First-principles data

According to r²SCAN, an O atom (bonded to 2 In, 1 Ga and 1 Zn; to 2 In and 1 Ga without the defect; 3.43 Å from the defect) at an O vacancy holding two H (charge +2; as one H on metal and a hydroxyl; the missing O was bonded to 2 Ga and 1 Zn; nearest metals Ga at 1.7 Å, Ga at 1.9 Å, In at 4.0 Å, Ga at 4.0 Å and Zn at 4.2 Å) in reduced-density amorphous InGaZnO₄ (ρ = 5.24 g cm⁻³) (remark: not checked against measurements; a learned potential made the glass; without the cell's charged background, about 0.2 eV higher per unit of positive charge; with the core hole its sign may differ) has an initial-state O 1s binding-energy shift (relative to its element's mean in the defect-free film) of 0.34 eV and an initial-state O 1s binding-energy shift (relative to the same atom without the defect) of 0.65 eV.
At the HSE06 on r2SCAN+rVV10 geometries level, La_Hf–V_O complex at the 180° (100) domain wall in orthorhombic Pca2_1 Hf₀.₅Zr₀.₅O₂ (with the tetragonal pattern reversed and the polar layers in register, cations ordered in planes that alternate along c, charge +1, defect at (0, 0, 0) and (0.25, -0.25, 0.25) of the non-polar parent's cell, 3-fold O site, one defect per 51 Å² of wall, wall moving with oxygen crossing the cation plane) (remark: not checked against measurements; the defect changes its form as the wall passes; a layer can be half reversed, so the wall's places are only nominal; the defect's form is only metastable; the wall slides freely from some places; a well on the path isn't counted; uncorrected for its images' field, which can attract the wall) shows a highest overall climb for the wall to pass the defect (easier direction) of 1.773 eV and a highest overall climb for the wall to pass the defect (harder direction) of 1.807 eV.
According to RPBE-D3//r2SCAN+rVV10, adsorbed CH₂F₂ on amorphous SiO₂ at an OH coverage of 4.1 groups per nm² (associative (non-dissociative) adsorption at 0.69 nm⁻²) (remark: the same calculation in r2SCAN+rVV10 missed its lab check; one small patch, and a learned potential made the glass; the surface is metastable, as it has a lower form) has an adsorption energy (negative if bound) of -0.45 eV.
At the PBEsol ΔSCF on r2SCAN+rVV10 geometries level, an S atom (in C2H5S; bonded to C, and to Al of the surface; accepting 2 H bonds from O) of the adsorbed product of the step OH* + EtSH → SEt* + H2O on α-Al₂O₃ (0001) (hydroxylated, bridging OH: 15.3 nm⁻²) (at a coverage of 0.73/nm²) (remark: not checked against measurements; the product may have lower forms) shows a core-level S 2p3/2 binding-energy shift (relative to S bonded to H and C in gaseous EtSH) of -3.73 eV.
At the PBE0-D3(BJ) level, gaseous GeCl shows a dipole moment of 1.69 D, a HOMO energy of -5.18 eV, a theoretical HOMO-LUMO gap of 2.05 eV, a zero-point energy of 2.4 kJ/mol, a standard entropy at 298 K of 246 J/(mol K) and a harmonic wavenumber of the strongest infrared band of 401 cm-1.
According to GGA-PBEsol, Pca2₁ Hf₀.₅Zr₀.₅O₂ with 3.12% Mg on cation sites, compensated by vacancies on 1.56% of O sites (-3% biaxial strain relative to the polar phase's (111) plane, lowest-energy orientation for this phase, one Zr₁₆Hf₁₅MgO₆₃ SQS cell) (remark: not checked against measurements) has an energy relative to the polar Pca21 film of 0.0 meV per formula unit.
According to PBEsol at r2SCAN's lattice, silicon on the carbon site (Si(C)) in 4H-silicon carbide (4H polytype, charge +1, nearly C3v symmetry) (remark: may depend on the cell's size and k-points) has a mean distance from Si to 4 Si neighbours (for the defect's Si) of 2.181 Å.
According to LAK on r2SCAN geometries, an O atom (bonded to 2 In, 1 Ga and 1 Zn; 2.85 Å from the defect) at interstitial H (charge +1; as a hydroxyl; nearest metals Ga at 2.3 Å, Zn at 2.5 Å, In at 2.6 Å, In at 2.9 Å and Ga at 2.9 Å) in amorphous InGaZnO_x (In/Ga/Zn molar ratio 1/3/6) (remark: such values missed their lab check; a learned potential made the glass) has a quadrupole coupling C_Q of ¹⁷O of 3.12 MHz.
According to LAK on r2SCAN geometries, an O atom (bonded to 2 In and 2 Zn; 3.26 Å from the defect) at an O vacancy holding one H (charge -1; as H on metal; the missing O was bonded to 2 In and 1 Ga; nearest metals In at 2.0 Å, In at 2.3 Å, Ga at 2.4 Å, Ga at 3.0 Å and Zn at 3.5 Å) in amorphous In-Ga-Zn oxide (In:Ga:Zn = 3:1:2) (remark: such values missed their lab check; a learned potential made the glass; metals trap two of the electrons, and in HSE06 such forms are almost never as stable as charge +1) has a quadrupole coupling C_Q of ¹⁷O of -3.04 MHz.
At the GGA-PBEsol level, substitutional Pd on the Cu site at the 1/2⟨110⟩ 60° dislocation in Cu (copper) in Fm-3m (b = 1/2⟨110⟩, line direction ⟨110⟩, slip plane (111), defect spacing of 7.6 Å along the line) (remark: the same calculation in r2SCAN missed its lab check) shows a binding energy to the dislocation (positive if they attract) of 0.16 eV.
According to r2SCAN-D4//ωB97X-D3(BJ), the gas-phase dissociative electron attachment e⁻ + MoO2MeCl → MoO2Cl + CH3⁻ (remark: not checked against measurements) has a thermochemical threshold energy at 0 K of 3.03 eV.
According to ωB97M-V/SMD//B3LYP-D4, the first transition state in the aqueous cleavage of the Si-N bond of Si(NHSiH3)(NH2)2-NH2 (a cluster model of silicon nitride) by OH⁻ (3 further explicit waters, etchant at 1 mol/L, associative path; at this point: Si-O forms) has a Si-N Wiberg bond order (bond to the leaving group) of 0.81, an intrinsic atomic orbital charge on the central Si of 1.71 e, an intrinsic atomic orbital charge on the leaving N of -1.04 e and a Si-O Wiberg bond order (forming bond) of 0.18.
At the transition-state theory on optB88-vdW//r2SCAN+rVV10 level, the reaction [C4H9S]* + HfCl4 → Cl* + [C4H9S]HfCl3 at a full inhibitor layer of butanethiol (bound by BuSH → C4H9S* + H*; 5.1 per nm²), less one molecule per cell, on bare C54-TiSi2(001) (1.57 nm² cell, gas at 10 Pa) (remark: not checked against measurements; from a constrained structure, not a true saddle; the products lie above the transition state; the slab has a lower form; the top may be a constrained point on the way into the layer; with estimated vibrations) shows a Arrhenius activation energy of the reaction from the adsorbed state (250 °C) of 0.59 eV, a log10 of the rate constant of the reaction from the adsorbed state in s⁻¹ (250 °C) of 6.4 and a log10 of the reaction probability per collision (250 °C) of -13.0.
At the r²SCAN level, the (010) surface plane of HfO₂ (hafnia) in P2₁/c (baddeleyite structure, axes a < b < c, β = 100°, 15.5 Å slab, relaxed in the 1×1 cell, cut between atomic planes 0.08 Å apart, with O outermost on both sides, for the Hf atom 1.06 Å below the outermost atom) (remark: may depend on the slab's thickness; the slab may have begun to change phase, so it may depend on the thickness) shows a shortest Hf-O distance (the lower of its 2 distinct values) of 1.972 Å and a shortest Hf-O distance (the higher of its 2 distinct values) of 1.982 Å.
At the B2GP-PLYP-D3(BJ)//ωB97X-D3(BJ) level, the gas-phase dissociative electron attachment e⁻ + S(O)H → SO⁻ + H (remark: not checked against measurements) shows a thermochemical threshold energy at 0 K of 1.32 eV.
According to HISS, the H interstitial near the interfaces of a HfO₂/SiO₂/Si(110) gate stack (2.7 Å into the amorphous SiO2 from interface 3, the second interface of SiO2 with HfO2, bonded to 1 O at charge +1, bonded to 2 Hf at charge -1) (remark: one site in one model; its depth differs with its charge; the same calculation in HSE06 missed its lab check) has an effective correlation energy U (charge 0) of -5.07 eV.
At the HSE level, the twin boundary on the (101) plane of β-Ga₂O₃ (remark: not checked against measurements) shows a work of separation of 2.69 J/m².
According to r2SCAN+rVV10//rev-vdW-DF2, the cyclo[C(CH₂CH₃)CH₂CH₂CH₂CH](a) → cyclo[C(CH₂CH₃)CH₂CH₂CHCH](a) + H(a) step on a NiSi₂(111) slab with Si termination (remark: the same calculation in rev-vdW-DF2 missed its lab check) has an activation barrier from the adsorbed reactant of 0.98 eV and an energy of the transition state relative to the gas-phase reactant of -0.27 eV.
According to rev-vdW-DF2, the coincidence interface of Pnma NiSi(010) with two sheets of graphene (coincidence lattice of 4:21 surface meshes, azimuthal rotation 12.6°, graphene strained by 2.4% and 1%) (remark: not checked against measurements; an idealized interface; a lower structure may exist) has a work of cleaving inside the NiSi, leaving its interfacial layer attached of 2.94 J/m².
According to optB88-vdW//rev-vdW-DF2, Cp–SiCl₃ bond cleavage in adsorbed cyclo[CH(SiCl₃)CHCHCHCH] on Si-terminated tetragonal MoSi₂(112) (both fragments adsorbed) (remark: the same calculation in rev-vdW-DF2 missed its lab check; the saddle is mainly another motion than the bond's breaking) has an activation barrier from the adsorbed reactant of 1.62 eV and an energy of the transition state relative to the gas-phase reactant of -0.36 eV.
At the r2SCAN+rVV10 level, free-standing monolayer 1H-MoS₂ at 4% biaxial tension with two S vacancies, one in each face and as close as possible, plus one adsorbed Al atom (at the relaxed adatom position) shows a Bader charge of Al of 1.18 e, a Hirshfeld moment of Al of 0.09 μB, a net spin moment of 1 μB and a shortest Al-Mo distance of 2.46 Å.
According to r2SCAN with HSE06 band edges, a cobalt dopant on a cadmium site (Co(Cd)) in cubic cadmium sulphide in F-43m (under the most favourable growth conditions for the dopant, Δμ_Co = 0 eV and Δμ_Cd = -0.56 eV relative to the elemental phases) (remark: not checked against measurements) has a formation energy with Fermi level at valence band top (charge +1) of 0.01 eV, a formation energy with Fermi level at valence band top (charge 0) of 0.25 eV, a formation energy with Fermi level at valence band top (charge -1) of 2.81 eV and a formation energy with Fermi level in mid gap of 0.25 eV.
According to transition-state theory on rev-vdW-DF2//r2SCAN+rVV10, the reaction Ge2H6(g) → Ge2H5* + H* (dissociative adsorption) at the two atoms of one dimer (bare Si and bare Si) on adsorbate-free Si(001)-(2×1) (surface cell area 2.36 nm²) (remark: r2SCAN+rVV10 missed its lab check on barriers) has a log10 of the rate of crossing the barrier in s⁻¹ (from the gas at 1 Torr, per free site, 400 °C) of 3.4, a log10 of the rate of crossing the barrier in s⁻¹ (from the gas at 1 Torr, per free site, 600 °C) of 2.9, a log10 of the rate of crossing the barrier in s⁻¹ (from the gas at 1 Torr, per free site, 800 °C) of 2.7, a log10 of the rate of crossing the barrier in s⁻¹ (from the gas at 1 Torr, per free site, 1000 °C) of 2.5, a log10 of the rate constant of crossing the barrier in s⁻¹ (from the adsorbed state, 400 °C) of 9.9 and a log10 of the rate constant of crossing the barrier in s⁻¹ (from the adsorbed state, 600 °C) of 10.3.
According to r²SCAN, Ti-doped polar orthorhombic HfO₂ (Pca2₁) with Ti on 12.5% of cation sites (zero stress, single Hf₂₈Ti₄O₆₄ SQS cell, homogeneous polarization switching with polar and spacer layers interchanged) (remark: the same calculation in r2SCAN+rVV10 missed its lab check; real films switch at far lower fields) has an intrinsic coercive field from the path's steepest slope (forward) of 15.1 MV/cm and an intrinsic coercive field from the path's steepest slope (backward) of 17.2 MV/cm.